DFT results

GGA-PBEsol run on ScZnInO4 (space group Imma) finished: elastic-constant Debye temperature T_D = 492.3 K